DFT results

We ran r2SCAN+rVV10 shifted to the HSE06 gap on monoclinic Rb2Y2NpS6 (space group C2/m) and found that its RI (long-wavelength limit) is 2.07, its high-frequency dielectric constant is 4.29, its RI at 589 nm is 2.15, its optical birefringence (λ → ∞) is 0.140, its Δn(589 nm) is 0.171 and its Abbe no. is 18.
We ran r2SCAN+rVV10 shifted to the HSE06 gap on triclinic C22H20N4O6 (space group P-1) and found that its RI (long-wavelength limit) is 1.84, its high-frequency dielectric constant is 3.40, its RI at 589 nm is 1.94, its optical birefringence (λ → ∞) is 0.674, its Δn(589 nm) is 0.855 and its direct absorption onset at α = 1 μm⁻¹ is 3.45 eV.